DFT results

Q: What does PBEsol give for a (110) slab of RuB$_{2}$ (≈7 Å thick, B → Al substitution at the outermost B sites)?
A: The mean NN distance is 2.018 Å, the height difference Δz between the highest and lowest atoms is 7.143 Å and the distance from a substituted site to the nearest host atom in the film is 2.222 Å.

Task: estimate the r²SCAN result for the (100) surface of Ba2HgSbBi [Cmc21] (9.8 Å film).
Answer: mean NN distance 3.081 Å, geometric slab thickness excluding atomic radii 8.425 Å and smallest interatomic separation 2.720 Å

Task: estimate the r²SCAN result for a (010) slab of Ti$_{4}$Mo$_{3}$ [Cm, monoclinic] (thickness t = 4.7 Å).
Answer: mean NN distance 2.558 Å, geometric slab thickness excluding atomic radii 3.062 Å and smallest interatomic separation 2.451 Å

Task: estimate the HSE06 result for a (11$\bar{2}$0) slab of Sr$_{2}$AgO$_{2}$Br [R$\bar{3}$m, rhombohedral] (thickness t = 8.0 Å).
Answer: mean NN distance 2.300 Å, geometric slab thickness excluding atomic radii 6.513 Å and smallest interatomic separation 2.013 Å